DFT results

We ran r2SCAN on HSE06 geometries on the (N_O + Y_Hf) complex in m-HfO₂ (charge +3, spin 1/2, on the O site with 3 Hf at a mean 2.08 Å, about C1 symmetry, nucleus: O with 1 N at 1.34 Å, 2 Hf at 2.20 to 2.49 Å and 1 Y at 2.30 Å, 1.34 Å from the atom with the most spin) and found that its ¹⁷O quadrupole coupling constant is -11.7 MHz and its integrated spin magnetization in the atom's Voronoi volume is 0.161 electrons.